compound; space group; method; density [g/cm³]; energy above competing phases [meV/atom]; cohesive energy [eV/atom]
PbSnSe2; Pmc21, orthorhombic; r2SCAN+rVV10; 7.21; 11; 3.56